Sr2BiNbTe6 [P-3m1] was studied in LAK (remark: doubtful: it includes the strain energy of another functional's geometry), where its E_f equals -0.53 eV atom⁻¹.
Within DFT (PBEsol), GeBiSbSe4 [I-4m2] is found to have an E_f of -0.20 eV atom⁻¹.